DFT results

rev-vdW-DF2 gives the reaction IrF6* → IrF5* + F* on Ir(211) precovered with 3.7 B per nm² (1.09 nm² cell) (remark: further bonds break past the saddle) a transition-state Ir–F bond length for the bond being broken of 2.50 Å, a magnitude of the TS imaginary frequency with the slab atoms held fixed of 90 cm-1, a net Bader charge of the adsorbate at the transition state of -1.93 e and a zero-point energy correction to the forward activation energy of -0.03 eV.